{"formula": "NaCrO2", "sg": "No. 12", "xc": "PBE", "average Na-site bond length (6 nearest neighbors) [angstrom]": 2.370}